Simulation summary

BSbO4 (I-4), (100) surface, 12.0 Å film / DFT-LDA / conduction band minimum below the vacuum level 4.39 eV
Zn5S2SeTe2 (0 1 0) (Imm2, orthorhombic), thickness t = 6.2 Å / DFT (PBE) / conduction band minimum below the vacuum level 3.75 eV
1T-HfS2, two-dimensional (2D) nanosheet, number of layers: 3 / MS2 / conduction band minimum below the vacuum level 5.26 eV
cadmium telluride CdTe, (1 1 0) surface plane, thickness t = 4.7 Å / LAK / conduction band minimum below the vacuum level 3.35 eV [experiment: CdTe (F-43m): electron affinity 4.28 eV (p-type)]
pyrite-type OsSe2 (0 0 1), thickness t = 11.9 Å / DFT (PBE) / conduction band minimum below the vacuum level 4.62 eV
rosiaite-type CaSb2O6 (11-20), thickness t = 5.3 Å / HSE06 hybrid DFT / conduction band minimum below the vacuum level 4.11 eV
Mo2W2S5Se3 (Cm, monoclinic), two-dimensional (2D) nanosheet, number of layers: 2 / optB88-vdW (remark: doubtful) / conduction band minimum below the vacuum level 3.85 eV
AlIn2AsSb2 (11-20) (P3m1, trigonal), thickness t = 8.8 Å / DFT (PBE) / conduction band minimum below the vacuum level 3.73 eV
AsN (Cmc21), sheet, 3 layers / HSE06@PBE / conduction band minimum below the vacuum level 3.15 eV
indium aluminum arsenide In3AlAs4 (Cm, monoclinic), (0 1 0) surface plane, thickness t = 6.3 Å / HSE06@PBE / conduction band minimum below the vacuum level 4.48 eV
Mo4SSe7 (Cm, monoclinic), two-dimensional (2D) nanosheet, 1 layer thick / HSE06@PBE (remark: doubtful) / conduction band minimum below the vacuum level 3.43 eV
CuInO2 (P3m1), (11-20) surface, 3.4 Å film / DFT (PBE) / conduction band minimum below the vacuum level 4.27 eV
ZnO (F-43m), (110) surface, 6.4 Å film / HSE06@PBE / conduction band minimum below the vacuum level 4.50 eV [experiment: ZnO (wurtzite, P63mc): electron affinity 4.35 eV]
layered hexagonal AlN (11-20), thickness t = 16.5 Å / DFT (PBEsol) / conduction band minimum below the vacuum level 2.54 eV [experiment: AlN (wurtzite, P63mc): electron affinity 1.9 eV (298 K)]
yttrium niobium oxide YNbO4 (P2/c, monoclinic), (0 0 1) surface plane, thickness t = 10.6 Å / HSE06@PBE / conduction band minimum below the vacuum level 2.94 eV
alpha′-Ga2S3 (0 1 0) (Cc, monoclinic), thickness t = 13.1 Å / DFT (PBE) / conduction band minimum below the vacuum level 4.44 eV
indium sulfide InS (P63/mmc, hexagonal), two-dimensional (2D) nanosheet, number of layers: 2 / PBE+D3 / conduction band minimum below the vacuum level 4.50 eV
BiLaOSe2 (1 0 1) (P4/nmm, tetragonal), thickness t = 7.9 Å / DFT (PBEsol) / conduction band minimum below the vacuum level 4.20 eV
Mg4I5Br3 (Cm, monoclinic), two-dimensional (2D) nanosheet, number of layers: 2 / rSCAN / conduction band minimum below the vacuum level 2.51 eV
cesium oxide Cs2O (R-3m, rhombohedral), (11-20) surface plane, thickness t = 4.3 Å / HSE06@PBE / conduction band minimum below the vacuum level 1.20 eV [experiment: Cs2O (R-3m): electron affinity 0.6 eV]
chalcopyrite SnBeAs2 (1 1 0), thickness t = 7.9 Å / r2SCAN+rVV10 / conduction band minimum below the vacuum level 4.52 eV
Cd3Br4Cl2 (P-1), sheet, 2 layers / PBEsol+D3 / conduction band minimum below the vacuum level 4.19 eV
HgCdSe2, (11-20) film, about 9 Å thick, with Te for the outermost Se / DFT (PBEsol) / conduction band minimum below the vacuum level 4.27 eV
zinc-blende GaN (1 1 0), thickness t = 11.0 Å / PBE0@PBE / conduction band minimum below the vacuum level 3.34 eV [experiment: GaN (P63mc): electron affinity 4.06 eV (approximate)]